First-principles data

Compound & Space group & System & Method & Result \\
\hline
tetragonal ordered Cd0.25Hg0.75Te & I-42m, No. 121 & +2.25% shear strain between [001] and [110] & Stillinger-Weber (force field) & lowest optical phonon at the zone centre (negative if imaginary) 56.30 cm⁻¹ \\
trigonal ordered Mg0.125Cd0.25Zn0.625Se & P3m1, No. 156 & - & DFT-r2SCAN & lowest optical phonon at the zone centre (negative if imaginary) 19.71 cm⁻¹; mean lattice thermal conductivity at 300 K 5.904 W/(m K); lattice thermal conductivity across the c axis at 300 K 6.840 W/(m K); lattice thermal conductivity along the c axis at 300 K 4.034 W/(m K); mean lattice thermal conductivity at 300 K with a single isotope of each element 6.147 W/(m K) \\
tetragonal CrFeV4 & P4/mmm, No. 123 & +1% biaxial strain in the (001) plane & DFT-HSE06 & lowest optical phonon at the zone centre (negative if imaginary) 117.2 cm⁻¹ \\
cubic AuCu4Hf & F-43m, No. 216 & -1% biaxial strain in the (001) plane & DFT-HSE06 & lowest optical phonon at the zone centre (negative if imaginary) 97.29 cm⁻¹ \\
NbIr3 & Pm-3m & - & DFT-r2SCAN & lowest optical phonon at the zone centre (negative if imaginary) 135.4 cm⁻¹ \\
Cd2Pb3S3Se2 & Imm2 & - & PET-OMAD-S (machine-learned potential) & lowest optical phonon at the zone centre (negative if imaginary) -39.36 cm⁻¹ \\
rhombohedral titanium monofluoride & R-3m, No. 166 & at 6 GPa & HSE06+D3(BJ) & lowest optical phonon at the zone centre (negative if imaginary) 180.7 cm⁻¹ \\
V3Mo5 & P4/mmm & -1.5% biaxial strain in the (001) plane, other dimensions held & SevenNet-0 (machine-learned potential) & lowest optical phonon at the zone centre (negative if imaginary) 47.44 cm⁻¹ \\